TaSb3S8 [#166] by r²SCAN+rVV10 -> bare conduction-electron plasma energy Ep 2.94 eV, smallest principal value of unscreened ħω_p 0.74 eV, energy of the lowest plasmon mode 19.54 eV, opaque-surface solar absorptance α_sol 65 %, daylight transmission at 10 nm thickness 66 %, width of the energy range where the principal components of Re ε differ in sign 0.30 eV
In6LaCa [#123] by r²SCAN -> La 5d orbital occupancy per atom 2.5, EF-referenced center of mass of the occupied La 5d partial DOS -2.17 eV, La 4f orbital occupancy per atom 0.1, EF-referenced center of mass of the occupied La 4f partial DOS -1.19 eV, In 5s orbital occupancy per atom 1.2, EF-referenced center of mass of the occupied In 5s partial DOS -5.14 eV